{"formula": "Cr2VO6", "sg": "No. 136", "xc": "r2SCAN+U+rVV10", "E_f [eV per atom]": -2.2}
{"formula": "Ti2NiPt", "sg": "No. 25", "xc": "r2SCAN meta-GGA", "E_f [eV per atom]": -0.7}